{"formula": "MgMnC2O6", "sg": "R-3", "xc": "r²SCAN+rVV10", "highest spin magnetic moment among all atomic sites [μB]": 4.257}
{"formula": "VCr3C4", "sg": "Pmmm", "xc": "DFT-PBE", "density of states N(E) averaged over approximately E_F ± 0.2 eV [states/eV per atom]": 0.926, "spin polarization ratio near the Fermi energy [%]": 38.36, "highest spin magnetic moment among all atomic sites [μB]": 1.036}
{"formula": "HfTi2SnO8", "sg": "Imm2", "xc": "DFT-PBE", "V/N [Å^3/atom]": 12}
{"formula": "CoNiAl2", "sg": "P4/mmm", "xc": "DFT (LDA)", "V/N [Å^3/atom]": 11}
{"formula": "NaInSTe", "sg": "I2_12_12_1", "xc": "PET-OMat-S (machine-learned potential)", "remark": "doubtful: it relaxed to a cell whose proportions differ from the given one's by over 8%", "wavenumber of the lowest-lying optical phonon at the Brillouin zone centre (negative if imaginary) [1/cm]": 54.72}
{"formula": "titanium orthosilicate", "sg": "Cmmm", "case": "+2% biaxial strain in the (001) plane", "xc": "MACE-MPA-0+D3(BJ) (machine-learned potential)", "V/N [Å^3/atom]": 9}
{"formula": "AlPSe3", "sg": "R-3", "case": "on the lattice of FePSe3", "xc": "vdW-DF-cx", "density of states N(E) averaged over approximately E_F ± 0.2 eV [states/eV per atom]": 0.306}
{"formula": "CoCuAl", "sg": "F-43m", "xc": "DFT-PBEsol", "V/N [Å^3/atom]": 14}